Q: What does optB86b-vdW give for monolayer ZrSe2 on a polar monolayer of α-In2Se3-type In2S3 (1×1 on 1×1 cells, the polar layer strained to fit, as the polar layer's dipole switches from away from ZrSe2 to toward it) (remark: not checked against measurements; rough, as the gap is nearly or fully closed)?
A: The change in the electrostatic potential step (vacuum above minus below) is 2.837 V.